First-principles data

Neutral W_{Nb} (site 1 of 2) in Nb3W4Mo [P4/mmm] (32-atom supercell, referenced to the pure elements) was studied in DFT-PBEsol, where its formation energy E_f equals -0.06 eV. Within DFT-HSE06, neutral V_{K} in KTiS2 [R3m] (periodic cell with 28 atoms) is found to have a mean density of states in a window of roughly ±0.4 eV centred on EF of 0.517 states/eV per atom. a NbPt8(001) slab [I4/mmm] (slab thickness = 5.9 Å) was studied in DFT-r2SCAN, where its mean density of states in a window of roughly ±0.2 eV centred on EF equals 0.897 states/eV per atom. Within DFT-PBEsol, a (100) slab of Au8Ag3 (~13 Å thick ({510} of the parent cubic lattice)) is found to have a vacuum work function of 4.97 eV. Within DFT-HSE06, the (110) surface of Ag2PbBr4 [C2/m] (8.5 Å film) is found to have a calculated direct band gap of 3.873 eV. Within rVV10, Te_{Ge} in orthorhombic CuGeO3 (substituted fraction x = 1/6) (remark: not the ground state) is found to have a total spin moment ms of the cell of 5.999 Bohr magnetons and a maximum site-projected spin moment of 0.640 Bohr magnetons. Within DFT-HSE06, neutral V_{Pu} in PuPt2 [Fd-3m] (periodic cell with 24 atoms) is found to have a mean density of states in a window of roughly ±0.4 eV centred on EF of 0.865 states/eV per atom, a spin polarization around the Fermi energy of 43.39 %, a total spin moment ms of the cell of 37.75 Bohr magnetons and a maximum site-projected spin moment of 5.149 Bohr magnetons. Within r2SCAN+D3(BJ)-ATM, a Cs2TlRuF6(110) slab [Fm-3m] (slab thickness = 13.0 Å) is found to have a magnetic moment per atom of 0.10 μ_B/atom. A nanosheet of Mn2GeBr6 [C2/m] (number of layers: 1) was studied in vdW-DF-C09, where its formation enthalpy equals -0.91 eV/atom. A (110) slab of Sr3Zn2Sn4 (film thickness ~9 Å, plane indexed on the ordered lattice, Ge replacing the outermost Sn atoms) was studied in DFT-r2SCAN, where its vacuum work function equals 3.04 eV. A vanadium-on-Ti substitution (3-fold site) in Ti4W4C5 [R3m] (substituted fraction x = 1/8) was studied in SCAN+rVV10, where its mean density of states in a window of roughly ±0.4 eV centred on EF equals 0.451 states/eV per atom. Within DFT-PBEsol, Mo substituting for Ti in Ti2TaNbCo12 [P4/mmm] (1 in 4) is found to have a lattice parameter along the a axis of 7.122 Å, a unit-cell parameter c of 3.556 Å, a ⟨dNN⟩ (dopant site, 12-fold coordination) of 2.495 Å and a ΔV_atom/V_atom of 0.123 %. Neutral V_{Sb} (next to 1 Al and 3 In) in In3AlAs2Sb2 [P1] (periodic cell with 32 atoms) was studied in r2SCAN0, where its total spin moment ms of the cell equals 1 Bohr magnetons and its maximum site-projected spin moment equals 0.172 Bohr magnetons. Within DFT-r2SCAN, Mn_{Sn} in stannite Cu2CdSnS4 [I-42m] (substituted fraction x = 1/4) is found to have a lattice parameter along the a axis of 5.564 Å, a unit-cell parameter c of 10.79 Å, a ⟨dNN⟩ (dopant site, 4-fold coordination) of 2.325 Å and a ΔV_atom/V_atom of -1.546 %. Within HSE12s, Ag_{Nb} (site 2 of 2) in monoclinic Nb6C5 (substituted fraction x = 1/18) is found to have a mean density of states in a window of roughly ±0.4 eV centred on EF of 0.254 states/eV per atom. ordered Hf0.25Zr0.75P [P3m1] was studied in DFT-r2SCAN, where its mean density of states in a window of roughly ±0.4 eV centred on EF equals 0.291 states/eV per atom.